With PBEsol+DMFT, we obtain for trigonal palladium nickel indium antimonide (PdNi₂InSb) in P3m1 (+3% biaxial strain in the (0001) plane, other dimensions held) a largest lasting moment of a d shell in the paramagnet of 0.117 μB, a largest instantaneous moment of a d shell of 0.996 μB and a mass enhancement of the quasiparticles of 1.360.

Calculations on Ru3Ni3GeSi5 in P4mm with HSE06 (remark: without LO-TO splitting) yield a highest zone-center phonon frequency of 427 cm-1.

Calculations on orthorhombic strontium zinc fluoride (SrZnF₄) in Cmcm with PBEsol yield a formation energy of -3.07 eV/atom.

Calculations on β-NbPt₃ (-3.6% biaxial strain in the (010) plane, other dimensions held) with r²SCAN yield a mean distance to the nearest neighbour of 2.685 Å, a shortest distance from Pt to its first shell of neighbours of 2.659 Å and a longest distance from Pt to its first shell of neighbours of 2.806 Å.